DFT results

[r2SCAN ΔSCF on r2SCAN+rVV10 geometries] bare Ge(100), with buckled dimers (p(2×2)), surface Ge atom (bonded to 3 Ge, and to Al of the adsorbate; 0.3 Å below the adsorbate-free surface's top heavy atom) beside intact adsorbed AlMe2Cl, coverage 0.78 per nm² (remark: its lab check passed, but had no case like this; a 3p hole stands in for the 3d one; at best metastable, as a reacted form is lower): Ge 3d5/2 core-level binding energy (CLBE, from the surface's pre-adsorption vacuum level, aligned to one measured peak) = 33.51 eV, ΔEB(Ge 3d5/2) relative to the substrate line = -0.29 eV, Ge 3d5/2 initial-state shift vs. the substrate line = -0.32 eV, relaxation contribution to the Ge 3d5/2 chemical shift with respect to the substrate peak = 0.03 eV